Computed values

Task: estimate the HSE06 hybrid DFT result for tetragonal BaNiAuP (100) in P4/nmm (d_slab = 5.8 Å).
Answer: computed band gap 0.0 eV

Q: What does HISS give for the (010) surface of SrZrSe3 in Pnma (3.9 Å film)?
A: The computed band gap is 2.8 eV.